Calculated properties

Formula & Symmetry & Method & Theoretical density [g cm⁻³] & E$_{compound}$ − E$_{competing}$ phases [meV per atom] & E$_{coh}$ [eV per atom] & Total DOS at the Fermi energy [per eV per atom] & measured \\
\hline
rock-salt lanthanum arsenide & Fm$\bar{3}$m & r²SCAN+rVV10 & 6.03 & -270 & 5.48 & 0.02 & cohesive energy 1039 kJ/mol (heats of formation) \\